| crystal | space group | functional | remark | Debye temperature from elastic constants [K] |
|---|---|---|---|---|
| AuC4N4Na3 | R3c | PBEsol | - | 176.8 |
| Hf4CN3 | Cmmm | PBEsol | - | 532.9 |
| GaB3Sb2As2 | Cm | PET-OMAD-S (machine-learned potential) | - | 418.5 |
| Hg2PbS4Zn | Pmm2 | PET-MAD-S 1.6+D3(BJ) (machine-learned potential) | doubtful: it relaxed to a cell whose proportions differ from the given one's by over 8% | 132.8 |
| NiO6SeSr | P312 | PBEsol | - | 492.9 |
| ordered Mg0.5Hg0.5S | P3m1 | PET-OMAD-S (machine-learned potential) | - | 198.7 |
| famatinite-type In3GaAs4 | I-42m | r²SCAN | - | 268.8 |
| In2P4SnZn | I-42m | LDA | - | 329.4 |
| As2Li2MgZn | P-4m2 | PBEsol | - | 401.4 |
| AlB2GaN4 | Cm | PET-MAD-S 1.6 (machine-learned potential) | - | 1040 |
| BrCs2H3K2 | Pmmm | PBEsol | - | 131.1 |